First-principles data

amorphous InGaZnO4 of low density (5.53 g/cm³), O atom (bonded to 2 In, 1 Ga and 1 Zn; to 1 In, 1 Ga and 1 Zn without the defect; 2.55 Å from the defect) at an O vacancy (charge +2; the missing O was bonded to 1 In, 1 Ga and 2 Zn; nearest metals Ga at 2.4 Å, In at 2.5 Å, Zn at 2.5 Å, Zn at 2.8 Å and Ga at 3.2 Å) / HSE06 on r2SCAN geometries (remark: such values missed their lab check; a learned potential made the glass) / quadrupole coupling C_Q of ¹⁷O -3.03 MHz